## three-step thermal Ru ALD (Ru(DMBD)(CO)₃ → O₃ → H₂) on Ru(101̄5), doses: 10 Pa for 2 s then 100 Pa for 10 s then 100 Pa for 10 s, with 5 s purges, dmbd: 2,3-dimethylbutadiene
a mean-field microkinetic model on r2SCAN+rVV10//rev-vdW-DF2 (worse than guessing on published processes) results
remark: this model missed its lab check; every site acts as a step edge in the model; the precursor already loosens a ligand as it lands; the model has no sink for the precursor's carbon, so any that stays limits growth
minimum ALD-window substrate temperature (50–400 °C scanned): 125 °C